{"compound": "Na2CdHfSe2Te2", "space_group": "#42", "method": "PBEsol", "lowest optical phonon at the zone centre (negative if imaginary) [cm⁻¹]": 30.89}
{"compound": "Bi2VSbO8", "space_group": "#82", "method": "AM05", "calculated smallest direct gap [eV]": 2.243}
{"compound": "SrLa2InN", "space_group": "#123", "method": "HSE06", "volume [Å³ per atom]": 27.7}
{"compound": "wurtzite GaP", "system": "uniaxial strain ε = +1.6% along [11-20]", "method": "GFN1-xTB (tight binding)", "energy relative to the unstrained cell [meV/atom]": 1.833, "uniaxial stress, positive in tension [GPa]": 1.614}
{"compound": "ZrAsSe", "space_group": "Immm", "method": "HSE06", "remark": "without LO-TO splitting", "top optical phonon [cm⁻¹]": 268}
{"compound": "Hf3S2Se3Te", "space_group": "#8", "system": "keeping the Mo3S2Se3Te lattice", "method": "PBEsol", "density of states within about 0.2 eV of the Fermi level [states/eV per atom]": 0.518}
{"compound": "In3Ga3Sb2As2P2", "space_group": "Cm", "method": "LDA", "calculated band gap [eV]": 0.00}
{"compound": "HgAlInSe4", "space_group": "#82", "method": "PBEsol", "energy of formation [eV per atom]": -0.55}
{"compound": "Rh2ZnB2", "space_group": "#139", "method": "r²SCAN", "volume [Å³ per atom]": 10.9}
{"compound": "Al5GaSn", "space_group": "#123", "method": "HSE06", "density of states within about 0.2 eV of the Fermi level [states/eV per atom]": 0.331}
{"compound": "ordered Zr0.5Hf0.5N", "space_group": "#187", "method": "PET-OMAD-S (machine-learned potential)", "energy of formation [eV per atom]": -1.93}
{"compound": "Zr2ZnAl3", "space_group": "#166", "method": "LDA", "remark": "doubtful: it includes the strain energy of another functional's geometry", "energy of formation [eV per atom]": -0.54}